First-principles data

Crystal, System, Functional, Remark, Activation barrier from reactants adsorbed at infinite separation [eV]
"conversion of surface-bound cyclo[CCHCHCHCHCH] to cyclo[CCCHCHCHCH] by O adatoms, with OH* as co-product, on Rh(100)", -, optB88-vdW//rev-vdW-DF2, the same calculation in rev-vdW-DF2 missed its lab check, 0.93
reaction Ru(C6H6)(chd)* + O* → Ru(chd)* + cyclo[CH(O)CHCHCHCHCH]* on Ru(0001) precovered with 7.5 O per nm², "1.59 nm² cell, chd: 1,3-cyclohexadiene", RPBE//rev-vdW-DF2, "the path may rise further; only an estimate, as no saddle converged", 1.13
reaction Zr(N(CH3)2)3(Cp)* + H* → Zr(N(CH3)2)2(Cp)* + HN(CH3)2* on Si-terminated ZrSi2(021) (axes c < a < b), -, rev-vdW-DF2, "this method missed its lab check; the saddle is only one stage's, and another may be higher; DFT didn't follow the whole path", 1.16
Ir(CH2CHCH2)(CO)3* + O* → Ir(CH2CHCH2)(CO)2* + CO2* over Ir(211) at an O precoverage of 7.7 per nm², 1.82 nm² cell, optB88-vdW//rev-vdW-DF2, "the same calculation in rev-vdW-DF2 missed its lab check on clean surfaces' barriers; an adsorbed state may be short-lived; it may split as it lands; the barrier may be too high, as the path starts above the reactants' lowest state; a lower path, on which other bonds change too, may exist", 1.28